compound  space group  case  method  result
PdAuAgBi  R-3m  at 5 GPa  PBE  unit cell dimension a 4.738 angstrom; c lattice constant 23.36 angstrom; density ρ 13.60 g/cc; average nearest-neighbour interatomic distance 2.893 angstrom; minimum distance from Bi to its nearest neighbors 2.893 angstrom; first-shell Bi bond distance (max.) 2.925 angstrom
RbPb₂PBr₂  P-6m2  ε_biax = +2% in the (0001) plane, all other strains zero  RPBE  calculated minimum direct band gap 0.293 eV
Ti₂NbN₃  P-3m1  -  PBE  electronic density of states near the Fermi level (within about 0.2 eV) 0.441 states/eV per atom
Ba₂ZnTeO₆  Fm-3m  -  r2SCAN  V/N 13.5 A^3/atom